H-terminated Si(100)-(2×1) (one H per dimer atom), ordered monolayer of the alkene C14H25F3 (Si-H* + R-CH=CH2 → Si-CH2CH2R*, R = 12,12,12-trifluorododecyl), 3.38 molecules per nm², 2 per cell by rev-vdW-DF2 (remark: this kind of calculation missed its lab check; such changes were mostly too negative) -> change in work function on coating (the step in the vacuum level, with no band bending) 0.50 eV
P at the (10-11)[1-210] symmetric tilt grain boundary in hcp Ru, substituting for Ru, 2.53 solute atoms per nm² by LAK + Landauer transport (remark: the same calculation in r2SCAN missed its lab check on pure metals' clean boundaries; may not be converged) -> specific resistance added to the clean boundary's 0.251 fΩ m², specific resistance 0.539 fΩ m², mean electron reflection probability 46.7 %, Landauer conductance per area 0.8664 ×10¹⁵ S/m²
Mo at the [1-10]-tilt Σ11 (113) symmetric grain boundary in fcc Cu, substituting for Cu, 1.18 solute atoms per nm² by PBEsol + Landauer transport (remark: the same calculation in r2SCAN missed its lab check on pure metals' clean boundaries; what a magnetic solute adds depends strongly on the functional; the functionals differ on the solute's moment; may not be converged; its magnetic state is unsure) -> specific resistance added to the clean boundary's 0.39 fΩ m², specific resistance 0.455 fΩ m², mean electron reflection probability 34.1 %, Landauer conductance per area 0.7495 ×10¹⁵ S/m²
Ga1 In1 O4 Zn1 (R3m), Bi_{Zn} defect, with the pure elements as reservoirs by DFT-HSE06 (remark: not checked against measurements) -> formation energy with Fermi level in mid gap 1.47 eV, most stable charge with Fermi level in mid gap 1 e, formation energy with Fermi level at valence band top (charge +3) -2.06 eV, formation energy with Fermi level at valence band top (charge +2) -1.17 eV, formation energy with Fermi level at valence band top (charge +1) -0.05 eV
methylated amorphous SiO2 with 2.8 × 10¹⁴ Si-CH3/cm² and 1.4 × 10¹⁴ OH/cm² (SiOCH model), reaction O-H* + HfCp2Me2 → O-Hf(C5H5)Me2* + CpH (HfCp2Me2 = bis(cyclopentadienyl)dimethylhafnium), 1.45 nm² cell, gas at 10 Pa by transition-state theory on rev-vdW-DF2//r2SCAN+rVV10 (remark: this method missed its lab check on sticking probabilities; one patch of a glass that a learned potential made; the slab may have a lower form; with estimated vibrations) -> log10 of the net rate per site in s⁻¹, ignoring competing reactions (150 °C) -9.1, log10 of the net rate per site in s⁻¹, ignoring competing reactions (250 °C) -7.9, log10 of the net rate per site in s⁻¹, ignoring competing reactions (350 °C) -7.1, log10 of the net rate per site in s⁻¹, ignoring competing reactions (450 °C) -6.5
elementary step CH3NCH* + * → CH3NC* + H* on Mo(321) by rev-vdW-DF2 -> C-H distance in the transition state (breaking bond) 1.48 Å, magnitude of the transition state's imaginary frequency (rigid slab) 851 cm-1, net Bader charge on the adsorbate in the transition state -1.27 e, zero-point correction to the forward barrier -0.17 eV
Al-substituted polar orthorhombic HfO2 with Al on 6.25% of cation sites and 1.56% of the O sites vacant to compensate it, (001) film at -1% biaxial strain, one quasi-random Hf30Al2O63 cell, uniform polarization reversal with the polar and spacer layers swapping roles by HSE06 on r2SCAN+rVV10 geometries (remark: not checked against measurements) -> switching barrier 57.2 meV per formula unit
dissociative attachment process e + SeOF3 → O⁻ + SeF3 in the gas phase by CCSD(T)//ωB97X-D3(BJ) (remark: not checked against measurements) -> thermochemical threshold energy at 0 K 1.31 eV
a free-standing (112) film of 10 cation layers cut from tetragonal (P42/nmc) HfO2, indexed on a 3.6 × 3.6 × 5.2 Å cell, bare by r2SCAN on r2SCAN+rVV10 geometries (remark: not checked against measurements) -> energy of the crystal that it was cut from relative to the bulk monoclinic (P21/c) phase 147.5 meV per cation
reaction 5 Al(C2H5)3(g) + TiCl4(g) → TiAl(s) + 4 Al(C2H5)2Cl(g) + 7/2 C2H4(g) + 7/2 C2H6(g) by rev-vdW-DF2 (remark: this method missed its lab check, putting depositions too far uphill) -> electronic reaction energy -0.40 eV, reaction free energy with each gas at 1 bar (200 °C) -3.62 eV, reaction free energy with each gas at 1 bar (300 °C) -4.27 eV, reaction free energy with each gas at 1 bar (400 °C) -4.89 eV
aqueous-phase scission of the silicon–germanium bond in Si(GeH3)F2-GeH3 (a molecular model for SiGe) by HF, 3 further explicit waters, etchant at 1 mol/L, associative path by B3LYP-D4/C-PCM (remark: this method missed its lab check; ωB97M-V's barriers for Ge and SiGe are far above those from measured etch rates) -> Gibbs energy rise at 25 °C (between the two points that set ωB97M-V's barrier) 86.5 kJ/mol
fourth transition state in the aqueous cleavage of the Ge-O bond of GeF3-OGe(OH)3 (a cluster model of GeO2) by HF with H3O⁺, 3 further explicit waters, etchant at 1 mol/L, its parts already together, associative path; at this point: Ge-O breaks and H transfer by ωB97M-V/SMD//B3LYP-D4 -> Ge-O Wiberg bond order (bond to the leaving group) 0.15, intrinsic atomic orbital charge on the central Ge 1.88 e, intrinsic atomic orbital charge on the leaving O -0.78 e